First-principles data

* rubidium tellurite [C2/m, no. 12]: HSE06, of the electrons alone, at long wavelengths Δn 0.039, refractive index 1.591
* BiCa₂Cl [R-3m, no. 166]: r2SCAN, of the electrons alone, at long wavelengths Δn 0.312, refractive index 2.577
* Sr2SbBr [R-3m]: r2SCAN, of the electrons alone, at long wavelengths Δn 0.203, refractive index 2.392
* K2ZrF6 [C2/c]: r2SCAN, of the electrons alone, at long wavelengths Δn 0.031, refractive index 1.508 [lab value: refractive index = 1.465 (monoclinic, at 589 nm, single value listed for a biaxial crystal)]